Within G₀W₀@r2SCAN, Al2Si2O7 [C2/c] is found to have a theoretical QP gap at the G0W0 level of 8.93 eV.
Within r2SCAN meta-GGA, a (0001)-oriented surface of Rb4HgP2 [R-3m] is found to have an ionization energy of 2.12 eV.
Within r2SCAN meta-GGA, a (40-41)-oriented surface of Mn4Co3 [R-3] is found to have a specific surface energy of 2.38 J m⁻².
A (010)-oriented surface of Bi4MgO9 [P2/c] was studied in r2SCAN meta-GGA, where its specific surface energy equals 0.50 J m⁻².
ZnMn3O7 [R-3] was studied in r2SCAN meta-GGA (remark: the magnetic order is undecided), where its maximum local magnetic moment equals 2.50 μB, its μ_0M_s equals 0.90 T and its energy advantage of parallel spin alignment over the best alternative arrangement equals 0.0 meV per magnetic atom.
A (20-1)-oriented surface of Mg3Al14O24 [Cm] was studied in r2SCAN meta-GGA, where its specific surface energy equals 1.69 J m⁻².
A (01-18)-oriented surface of Ti3WC4 [R-3m] was studied in r2SCAN meta-GGA, where its specific surface energy equals 1.60 J m⁻².
Within r2SCAN+U, PbMg24Zn4Ni3O32 [I4/mmm] is found to have a formation energy of -2.59 eV per atom.
Within r2SCAN meta-GGA, a (110)-oriented surface of ThCo2Ni3 [Cmmm] is found to have a specific surface energy of 2.02 J m⁻².
Ra3Lu4O9 [R-3] was studied in r2SCAN+rVV10, where its net spin moment equals 0.00 μB per atom.
Within r2SCAN meta-GGA, Ga2AsS [P4/mmm] is found to have a net spin moment of 0.00 μB per atom.
A (100)-oriented surface of ErAsSe [Pnma] was studied in r2SCAN meta-GGA, where its specific surface energy equals 0.40 J m⁻².